First-principles data

When an O atom (bonded to 1 In, 2 Ga and 1 Zn; 3.12 Å from the defect) at an O vacancy holding one H (charge -1; as H on metal; the missing O was bonded to 1 In, 1 Ga and 1 Zn; nearest metals Zn at 1.5 Å, Ga at 2.0 Å, In at 2.8 Å, In at 3.2 Å and Ga at 3.3 Å) in amorphous InGaZnO4 cooled from the melt at 270 K/ps is calculated with HSE06 on r2SCAN geometries (remark: such values missed their lab check; a learned potential made the glass; it may ionize in a larger cell; metals trap two of the electrons, and in HSE06 such forms are almost never as stable as charge +1; the sign means little, as η is near 1), the oxygen-17 quadrupolar coupling C_Q is 2.19 MHz.